Simulation summary

formula, symmetry, system, functional, result
Se2S, C2, -, "AMSET without the carriers' screening of phonons (r2SCAN's bands fitted to HSE06's, with spin-orbit coupling)", "fraction of electron scattering due to polar phonons in the pure crystal at 900 K 25 %; ratio of the maximum n-type power factor along the best axis to the worst-axis power factor at the same carrier concentration (AMSET, 900 K) 1.5; AMSET-calculated best-axis power factor (PF) at 900 K, maximized over electron concentration 7.2 μW/(cm K²); electron conductivity σn at 900 K (10¹⁹ electrons/cm³, AMSET) 6 S/cm; electron mobility at n = 10¹⁹ cm⁻³ and 900 K (AMSET) 4 cm2/V·s"
ordered RbIn0.5Al0.5Sn2, P2_1, "temperature: 900, bands: hse06, carriers: electrons, doping: 19", "AMSET without the carriers' screening of phonons (r2SCAN's bands fitted to HSE06's, with spin-orbit coupling)", fraction of electron scattering due to polar phonons in the pure crystal at 900 K 82 %; polar optical phonon scattering rate of electrons in the pure crystal at 900 K 19.6 per ps; AMSET-predicted Seebeck coefficient α at 900 K for 10¹⁹ cm⁻³ electron doping -334 μV K⁻¹
AlSb (aluminum antimonide), P6_3mc, -, "AMSET without the carriers' screening of phonons (r2SCAN's bands fitted to HSE06's, with spin-orbit coupling)", "fraction of electron scattering due to polar phonons in the pure crystal at 900 K 64 %; ratio of the maximum n-type power factor along the best axis to the worst-axis power factor at the same carrier concentration (AMSET, 900 K) 2.7; AMSET-calculated best-axis power factor (PF) at 900 K, maximized over electron concentration 150.2 μW/(cm K²); electron conductivity σn at 900 K (10¹⁹ electrons/cm³, AMSET) 105 S/cm; electron mobility at n = 10¹⁹ cm⁻³ and 900 K (AMSET) 66 cm2/V·s"
AgZn2AlTe4, I-42m, "temperature: 900, bands: hse06, carriers: electrons, doping: 19", "AMSET without the carriers' screening of phonons (r2SCAN's bands fitted to HSE06's, with spin-orbit coupling)", "fraction of electron scattering due to polar phonons in the pure crystal at 900 K 91 %; polar optical phonon scattering rate of electrons in the pure crystal at 900 K 76.5 per ps; electron conductivity σn at 900 K (10¹⁹ electrons/cm³, AMSET) 144 S/cm; AMSET-predicted Seebeck coefficient α at 900 K for 10¹⁹ cm⁻³ electron doping -209 μV K⁻¹"
CaBi2O6, P-31m, -, "AMSET without the carriers' screening of phonons (r2SCAN's bands fitted to HSE06's, with spin-orbit coupling)", "fraction of electron scattering due to polar phonons in the pure crystal at 900 K 98 %; ratio of the maximum n-type power factor along the best axis to the worst-axis power factor at the same carrier concentration (AMSET, 900 K) 1.5; AMSET-calculated best-axis power factor (PF) at 900 K, maximized over electron concentration 2.7 μW/(cm K²); electron conductivity σn at 900 K (10¹⁹ electrons/cm³, AMSET) 14 S/cm; electron mobility at n = 10¹⁹ cm⁻³ and 900 K (AMSET) 9 cm2/V·s"
Al5C3N, P63/mmc, -, "AMSET without the carriers' screening of phonons (r2SCAN's bands fitted to HSE06's, with spin-orbit coupling)", "fraction of electron scattering due to polar phonons in the pure crystal at 900 K 96 %; ratio of the maximum n-type power factor along the best axis to the worst-axis power factor at the same carrier concentration (AMSET, 900 K) 12.9; AMSET-calculated best-axis power factor (PF) at 900 K, maximized over electron concentration 18.0 μW/(cm K²); electron conductivity σn at 900 K (10¹⁹ electrons/cm³, AMSET) 31 S/cm; electron mobility at n = 10¹⁹ cm⁻³ and 900 K (AMSET) 19 cm2/V·s"
CsSn3As3 (cesium tin arsenide), Pnma, "temperature: 900, bands: hse06, carriers: electrons, doping: 19", "AMSET without the carriers' screening of phonons (r2SCAN's bands fitted to HSE06's, with spin-orbit coupling)", fraction of electron scattering due to polar phonons in the pure crystal at 900 K 83 %; polar optical phonon scattering rate of electrons in the pure crystal at 900 K 147.2 per ps; AMSET-predicted Seebeck coefficient α at 900 K for 10¹⁹ cm⁻³ electron doping -422 μV K⁻¹
MgPo, F-43m, -, "AMSET without the carriers' screening of phonons (r2SCAN's bands fitted to HSE06's, with spin-orbit coupling)", "fraction of electron scattering due to polar phonons in the pure crystal at 900 K 95 %; ratio of the maximum n-type power factor along the best axis to the worst-axis power factor at the same carrier concentration (AMSET, 900 K) 1.0; AMSET-calculated best-axis power factor (PF) at 900 K, maximized over electron concentration 4.9 μW/(cm K²); electron conductivity σn at 900 K (10¹⁹ electrons/cm³, AMSET) 206 S/cm; electron mobility at n = 10¹⁹ cm⁻³ and 900 K (AMSET) 129 cm2/V·s"
Mg3MoO6 (magnesium molybdenum oxide), R3, -, "AMSET without the carriers' screening of phonons (r2SCAN's bands fitted to HSE06's, with spin-orbit coupling)", "fraction of electron scattering due to polar phonons in the pure crystal at 900 K 94 %; ratio of the maximum n-type power factor along the best axis to the worst-axis power factor at the same carrier concentration (AMSET, 900 K) 2.0; AMSET-calculated best-axis power factor (PF) at 900 K, maximized over electron concentration 2.4 μW/(cm K²); electron conductivity σn at 900 K (10¹⁹ electrons/cm³, AMSET) 0.00 S/cm; electron mobility at n = 10¹⁹ cm⁻³ and 900 K (AMSET) 0.0 cm2/V·s"
ordered Mg0.5Cd0.5Te0.75Se0.25, C2, -, "AMSET without the carriers' screening of phonons (r2SCAN's bands fitted to HSE06's, with spin-orbit coupling)", "fraction of electron scattering due to polar phonons in the pure crystal at 900 K 96 %; ratio of the maximum n-type power factor along the best axis to the worst-axis power factor at the same carrier concentration (AMSET, 900 K) 1.1; AMSET-calculated best-axis power factor (PF) at 900 K, maximized over electron concentration 4.5 μW/(cm K²); electron conductivity σn at 900 K (10¹⁹ electrons/cm³, AMSET) 79 S/cm; electron mobility at n = 10¹⁹ cm⁻³ and 900 K (AMSET) 49 cm2/V·s"
LiGa6Si (lithium gallium silicide), R-3m, "temperature: 900, bands: hse06, carriers: electrons, doping: 19", "AMSET without the carriers' screening of phonons (r2SCAN's bands fitted to HSE06's, with spin-orbit coupling)", fraction of electron scattering due to polar phonons in the pure crystal at 900 K 81 %; polar optical phonon scattering rate of electrons in the pure crystal at 900 K 32.4 per ps; AMSET-predicted Seebeck coefficient α at 900 K for 10¹⁹ cm⁻³ electron doping -297 μV K⁻¹
Mg3V2O8 (magnesium vanadium oxide), R-3m, -, "AMSET without the carriers' screening of phonons (r2SCAN's bands fitted to HSE06's, with spin-orbit coupling)", "fraction of electron scattering due to polar phonons in the pure crystal at 900 K 98 %; ratio of the maximum n-type power factor along the best axis to the worst-axis power factor at the same carrier concentration (AMSET, 900 K) 1.6; AMSET-calculated best-axis power factor (PF) at 900 K, maximized over electron concentration 1.6 μW/(cm K²); electron conductivity σn at 900 K (10¹⁹ electrons/cm³, AMSET) 0.00 S/cm; electron mobility at n = 10¹⁹ cm⁻³ and 900 K (AMSET) 0.0 cm2/V·s"
NaAgSb2, Pna21, "temperature: 900, bands: hse06, carriers: electrons, doping: 19", "AMSET without the carriers' screening of phonons (r2SCAN's bands fitted to HSE06's, with spin-orbit coupling)", fraction of electron scattering due to polar phonons in the pure crystal at 900 K 81 %; polar optical phonon scattering rate of electrons in the pure crystal at 900 K 71.4 per ps; AMSET-predicted Seebeck coefficient α at 900 K for 10¹⁹ cm⁻³ electron doping -484 μV K⁻¹
LiMoO2 (lithium molybdenum oxide), F-43m, -, "AMSET without the carriers' screening of phonons (r2SCAN's bands fitted to HSE06's, with spin-orbit coupling)", "fraction of electron scattering due to polar phonons in the pure crystal at 900 K 95 %; ratio of the maximum n-type power factor along the best axis to the worst-axis power factor at the same carrier concentration (AMSET, 900 K) 1.0; AMSET-calculated best-axis power factor (PF) at 900 K, maximized over electron concentration 6.4 μW/(cm K²); electron conductivity σn at 900 K (10¹⁹ electrons/cm³, AMSET) 1 S/cm; electron mobility at n = 10¹⁹ cm⁻³ and 900 K (AMSET) 1 cm2/V·s"
monoclinic ZnAs2, -, "temperature: 900, bands: hse06, carriers: electrons, doping: 19", "AMSET without the carriers' screening of phonons (r2SCAN's bands fitted to HSE06's, with spin-orbit coupling)", "fraction of electron scattering due to polar phonons in the pure crystal at 900 K 87 %; polar optical phonon scattering rate of electrons in the pure crystal at 900 K 36.2 per ps; electron conductivity σn at 900 K (10¹⁹ electrons/cm³, AMSET) 149 S/cm; AMSET-predicted Seebeck coefficient α at 900 K for 10¹⁹ cm⁻³ electron doping -316 μV K⁻¹"
Pd3SnO8 (palladium tin oxide), P2_1/c, -, "AMSET without the carriers' screening of phonons (r2SCAN's bands fitted to HSE06's, with spin-orbit coupling)", "fraction of electron scattering due to polar phonons in the pure crystal at 900 K 72 %; ratio of the maximum n-type power factor along the best axis to the worst-axis power factor at the same carrier concentration (AMSET, 900 K) 101.9; AMSET-calculated best-axis power factor (PF) at 900 K, maximized over electron concentration 37.1 μW/(cm K²); electron conductivity σn at 900 K (10¹⁹ electrons/cm³, AMSET) 9 S/cm; electron mobility at n = 10¹⁹ cm⁻³ and 900 K (AMSET) 6 cm2/V·s"
wurtzite CdTe, P63mc, "temperature: 900, bands: hse06, carriers: electrons, doping: 19", "AMSET without the carriers' screening of phonons (r2SCAN's bands fitted to HSE06's, with spin-orbit coupling)", "fraction of electron scattering due to polar phonons in the pure crystal at 900 K 94 %; polar optical phonon scattering rate of electrons in the pure crystal at 900 K 96.5 per ps; electron conductivity σn at 900 K (10¹⁹ electrons/cm³, AMSET) 172 S/cm; AMSET-predicted Seebeck coefficient α at 900 K for 10¹⁹ cm⁻³ electron doping -169 μV K⁻¹"
MgSnSb2 (magnesium tin antimonide), I-42d, "temperature: 900, bands: hse06, carriers: electrons, doping: 19", "AMSET without the carriers' screening of phonons (r2SCAN's bands fitted to HSE06's, with spin-orbit coupling)", fraction of electron scattering due to polar phonons in the pure crystal at 900 K 79 %; polar optical phonon scattering rate of electrons in the pure crystal at 900 K 33.0 per ps; AMSET-predicted Seebeck coefficient α at 900 K for 10¹⁹ cm⁻³ electron doping -320 μV K⁻¹
ordered Mg0.75Hg0.25Se, P-43m, -, "AMSET without the carriers' screening of phonons (r2SCAN's bands fitted to HSE06's, with spin-orbit coupling)", "fraction of electron scattering due to polar phonons in the pure crystal at 900 K 97 %; ratio of the maximum n-type power factor along the best axis to the worst-axis power factor at the same carrier concentration (AMSET, 900 K) 1.0; AMSET-calculated best-axis power factor (PF) at 900 K, maximized over electron concentration 3.4 μW/(cm K²); electron conductivity σn at 900 K (10¹⁹ electrons/cm³, AMSET) 52 S/cm; electron mobility at n = 10¹⁹ cm⁻³ and 900 K (AMSET) 32 cm2/V·s"
Ge2TeSe, R3m, "temperature: 900, bands: hse06, carriers: electrons, doping: 19", "AMSET without the carriers' screening of phonons (r2SCAN's bands fitted to HSE06's, with spin-orbit coupling)", fraction of electron scattering due to polar phonons in the pure crystal at 900 K 71 %; polar optical phonon scattering rate of electrons in the pure crystal at 900 K 54.9 per ps; AMSET-predicted Seebeck coefficient α at 900 K for 10¹⁹ cm⁻³ electron doping -354 μV K⁻¹
PbSnGe2Te4, R3m, "temperature: 900, bands: hse06, carriers: electrons, doping: 19", "AMSET without the carriers' screening of phonons (r2SCAN's bands fitted to HSE06's, with spin-orbit coupling)", "fraction of electron scattering due to polar phonons in the pure crystal at 900 K 78 %; polar optical phonon scattering rate of electrons in the pure crystal at 900 K 77.7 per ps; electron conductivity σn at 900 K (10¹⁹ electrons/cm³, AMSET) 122 S/cm; AMSET-predicted Seebeck coefficient α at 900 K for 10¹⁹ cm⁻³ electron doping -340 μV K⁻¹"